the second intermediate in the aqueous cleavage of the Si-Sn bond of SiH2(OH)-SnH3 (a cluster model of SiGeSn) by OH⁻, 3 further explicit waters, etchant at 1 mol/L, associative path; at this point: with the bond broken and a new group on the center; B3LYP-D4/C-PCM; Si–Sn distance to the leaving group 5.174 Å
GeCl4 on Si(100)-(2×1) with each dimer atom capped by a single H, molecular adsorption, coverage 0.85 nm⁻²; r2SCAN+rVV10 (remark: at best metastable, as a reacted form is lower in r2SCAN+rVV10); slab deformation energy 0.02 eV; adsorbate deformation energy 0.00 eV; adsorbate-surface interaction energy relative to the deformed fragments -0.35 eV; nonlocal dispersion contribution to the adsorption energy -0.29 eV; adsorption ΔZPE 0.01 eV; highest adsorbate harmonic frequency 447 cm⁻¹